DFT results

isolated Ag adatom on W(211); DFT (PBEsol); shortest distance to an W atom at the transition state of the lowest-barrier hop: 2.75 Å; height above the topmost atom of the clean surface at the saddle point of the lowest-barrier hop: 1.54 Å; net atomic charge from Bader analysis at the saddle of the easiest hop: -0.24 e; magnitude of the adatom's Hirshfeld spin moment at the transition state of the lowest-barrier hop: 0.00 Bohr magnetons